Simulation summary

r2SCAN+rVV10 run on C21H16ClNO (P-1, No. 2) finished: electron effective mass = 7.10 mₑ
r2SCAN+rVV10 run on Ba2Ir2SnSi (P4mm) finished: bulk modulus B = 22.3 GPa
r2SCAN + SOC run on RbNa2H3 (Immm, No. 71) finished: spin-splitting energy ΔE (VB) = 0.00 meV, valence-band spin-splitting coefficient α = 0.00 eV Å, energy separation of the spin-split conduction bands = 0.00 meV, spin-splitting strength α in the conduction band = 0.00 eV Å
r2SCAN meta-GGA run on BaAg (Pnma) finished: color coordinate L* = 78, a* (CIELAB colour) = 2, b* value = 5, C* = 6
r2SCAN meta-GGA run on Ta3V2Ru (P4/mmm, No. 123) finished: imaginary part of the interband dielectric function at 3 eV = 19, imaginary part of the interband dielectric function at 5 eV = 14
r2SCAN meta-GGA run on ScTiRh2 (P4/mmm, No. 123) finished: average QTAIM charge of Sc = 1.56 e, average QTAIM charge of Ti = 1.45 e, average QTAIM charge of Rh = -1.51 e
r2SCAN meta-GGA run on FeN (iron mononitride) (F-43m, No. 216) finished: number of electrons in occupied 3d states per Fe atom = 6.1, iron 3d band centre (filled states only, valence band top at zero) = -3.96 eV, number of electrons in occupied 2p states per N atom = 4.4, nitrogen 2p band centre (filled states only, valence band top at zero) = -4.27 eV
r2SCAN meta-GGA run on CaSc2Co9 (R-3m) finished: site-resolved magnetic moment (Ca) = -0.13 μ_B, site-resolved magnetic moment (Sc) = -0.44 μ_B
r2SCAN meta-GGA run on Ti8MnAl2 (Immm, No. 71) finished: ρλ along the worst axis = 88.0 ×10⁻¹⁶ Ω m²
r2SCAN+U run on 2H-barium nickel trioxide finished: m*_DOS (electrons) = 6.7 mₑ, conduction band effective density of states N_c at 300 K = 4.3e+20 cm⁻³, spacing of the two lowest CBs = 0.00 eV, valence-band hole effective mass = 3.6 mₑ, m_dh* = 5.6 mₑ, effective density of states for holes at T = 300 K = 3.4e+20 cm⁻³
r2SCAN meta-GGA run on ScAg8In2 (C2/m) finished: average Bader volume of Sc = 11.4 Å^3, average Bader volume of Ag = 19.2 Å^3, average Bader volume of In = 18.9 Å^3
r2SCAN+rVV10 run on C11H12O4 (Cc, No. 9) finished: VB1–VB2 splitting = 0.00 eV